Calculations on ZnTlAlSe₃Te in #1 (-0.5% biaxial strain in the (001) plane) with B3LYP (remark: without LO-TO splitting) yield a highest optical phonon frequency at Γ of 339 cm-1. With MACE-MPA-0 (machine-learned potential), we obtain for BaIn₂O₄ in #11 a ΔHf of -2.1 eV per atom. With HSE06, we obtain for Pd₆CuAu₂Zn₃ in #65 (remark: without LO-TO splitting) a highest optical phonon frequency at Γ of 215 cm-1. With LDA, we obtain for Ti₂Au₃ in #129 a magnetic moment per atom of 0.0 μ_B/atom.